When Cs3AlO3 in P21/c is calculated with HSE06, the calculated bandgap is 3.8 eV.
We ran r2SCAN+rVV10 on the (01-13) surface of SbTe2 in P-3m1 and found that its surface energy is 0.2 J m⁻².
We ran r2SCAN+rVV10 with independent particles and HSE06's gap, at long wavelengths on monoclinic Cl8S3SeSn2Zn4 in Pm, #6 and found that its long-wavelength birefringence in the independent-particle approximation is 0.103 and its static refractive index in the independent-particle approximation is 2.11.
When orthorhombic H3O3ScY2 in Imm2, #44 (temperature: 300) is calculated with r2SCAN, the largest principal value of the r2SCAN BTE lattice thermal conductivity tensor at room temperature is 12.83 W/mK, the average LTC at room temperature excluding isotope scattering, from r2SCAN Boltzmann transport calculations is 12.63 W/mK, the four-phonon scattering fraction for heat-carrying modes at room temperature from the Boltzmann transport equation with r2SCAN is 4.2 %, the thermal-conductivity-weighted median phonon mean free path at room temperature from r2SCAN BTE calculations is 72.7 nm, the a-axis lattice thermal conductivity at room temperature (r2SCAN, phonon BTE) is 12.64 W/mK and the lattice thermal conductivity along the b axis at room temperature (BTE, r2SCAN) is 12.40 W/mK.
When rhombohedral Ga3O6Sc in R3, #146 is calculated with HSE06, the calculated bandgap is 5.1 eV.
When schiavinatoite (BNbO4) is calculated with r2SCAN, the bulk modulus K is 279 GPa.
When triclinic Co4LaSb9Sn3 in P1, #1 is calculated with phonons at Γ and the response to a field (r2SCAN+rVV10), the AMSET input static dielectric constant ε_0 is 57.5 and the effective polar-mode energy E_po is 16 meV.
When tetragonal AsMgPd in I4/mmm, #139 is calculated with linear response in r2SCAN, the electron-phonon mass enhancement parameter λ at the r2SCAN level is 0.28.
We ran r2SCAN on triclinic Cs3Hf2KO6 in P-1, #2 and found that its formation energy from the elements is -2.7 eV atom⁻¹.
When monoclinic As2Ba2Cd(100) surface in Pm, #6 is calculated with r2SCAN (remark: may be polar), the surface energy is 0.5 J m⁻².
We ran r2SCAN on tetragonal B2IrTa2 in P4/mbm, #127 and found that its volumetric mass density is 16.03 g/cm³, its decomposition energy (negative if stable) is 59 meV atom⁻¹, its crystal binding energy relative to isolated atoms is 7.85 eV atom⁻¹ and its DOS at the Fermi level is 0.54 per eV per atom.
We ran r2SCAN on orthorhombic AuBa2Pt2 in Immm, #71 and found that its magnetization M is 0.0 μ_B/atom.